First-principles data

| crystal | space group | functional | largest atomic spin magnetic moment [μ_B] |
|---|---|---|---|
| Tl$_2$MnI$_6$O$_{18}$ | R$\bar{3}$ | PBE+U | 3.150 |